Simulation summary

LDA gives the (010) face of Ti3C2O (C2/m) (film thickness 13.6 Å) a vacuum work function of 3.38 eV.
r2SCAN gives the (100) surface of Ti3MoGa2 (Cmmm) (8.5 Å film) a vacuum work function of 4.53 eV.
r2SCAN predicts that the (010) surface of Co2Ge3 (C2/c) (9.9 Å film) has a vacuum work function of 4.58 eV.
HSE06 gives the (100) surface of Au3Sn4 (C2/m) (11.3 Å film) a vacuum work function of 4.32 eV.
r2SCAN predicts that the (101) surface of Y2ScIn2 (P4/mbm) (7.6 Å film) has a vacuum work function of 3.40 eV.
r2SCAN gives the (110) face of Sc2RuIr (Fm-3m) (film thickness 4.5 Å) a vacuum work function of 4.18 eV.
r2SCAN gives a (111)-oriented slab of Pd6Zn2B (thickness ≈ 9 Å, indices referred to the ordered cell, Pt substituted for the outermost Pd) a vacuum work function of 5.39 eV.
PBEsol gives the (001) face of CaAuGa (C2/m) (film thickness 10.7 Å) a vacuum work function of 3.00 eV.
HSE06 predicts that the (010) face of Ta2W4Mo (Cm) (film thickness 9.0 Å) has a vacuum work function of 4.76 eV.
PBEsol gives the (100) surface of Mn3Co (I4/mmm) (3.5 Å film) a vacuum work function of 3.89 eV.
PBEsol predicts that the (10-10) face of HCoO2 (R-3m) (film thickness 4.1 Å) has a vacuum work function of 6.11 eV.
r²SCAN+SOC predicts that the (100) face of MgLaCu2Al (I-4m2) (film thickness 8.3 Å) has a vacuum work function of 3.42 eV.
PBEsol gives the (100) surface of Ca3Ir2B (C2/c) (4.5 Å film) a vacuum work function of 3.22 eV.
r2SCAN gives the (100) surface of CaAuZn3 (I4mm) (4.1 Å film) a vacuum work function of 3.48 eV.
PBEsol predicts that the (10-11) face of W6Ni7 (R-3m) (film thickness 8.0 Å) has a vacuum work function of 4.66 eV.
r2SCAN gives the (010) face of ScZrGa4 (Imm2) (film thickness 13.1 Å) a vacuum work function of 4.35 eV.
LDA predicts that the (101) surface of RhPt4Al5 (P4/m) (5.6 Å film) has a vacuum work function of 4.56 eV.
HISS+SOC predicts that the (110) face of AuNiSb (F-43m) (film thickness 8.5 Å) has a vacuum work function of 4.86 eV.
LDA predicts that a (001)-oriented slab of Nb2Cu (film thickness ~9 Å) has a vacuum work function of 3.96 eV.
HSE06 gives the (001) face of tetragonal yttrium dicarbide (I4/mmm) (film thickness 12.3 Å) a vacuum work function of 4.08 eV.
PBEsol predicts that the (111) face of Sc6Sn2N (Fm-3m) (film thickness 10.3 Å) has a vacuum work function of 3.83 eV.
SOGGA gives the (100) face of Pd7Ni5 (C2/m) (film thickness 16.3 Å) a vacuum work function of 5.00 eV.
PBEsol gives the (010) surface of Mg2ZrIr3 (Cmmm) (6.7 Å film) a vacuum work function of 4.56 eV.
PBEsol gives the (100) face of TaNbNi (Fddd) (film thickness 5.0 Å) a vacuum work function of 4.34 eV.
WC gives the (010) face of Pd3AgTe (P2_1/m) (film thickness 9.4 Å) a vacuum work function of 4.64 eV.
r2SCAN gives the (110) surface of Ru2Co3Al5 (P4/mmm) (8.2 Å film) a vacuum work function of 4.76 eV.
LDA predicts that the (001) face of Ca2Pd6Ga (C2/m) (film thickness 5.9 Å) (remark: doubtful) has a vacuum work function of 5.26 eV.
r2SCAN gives the (101) face of Ca5Pd4Ag (P4/mmm) (film thickness 13.7 Å) a vacuum work function of 3.38 eV.
HSE06 predicts that a nanosheet of Sn3CuO4 (Amm2) (2-layer) (remark: doubtful) has a vacuum work function of 4.79 eV.
PBEsol predicts that the (10-10) surface of Sc3RuRh2Ga3 (P-62m) (12.6 Å film) has a vacuum work function of 3.99 eV.
v2-sregTM predicts that a nanosheet of TaNi2Te3 has a vacuum work function of 4.65 eV.
LDA gives the (10-10) face of Ti6In2N (P-3m1) (film thickness 15.3 Å) a vacuum work function of 4.33 eV.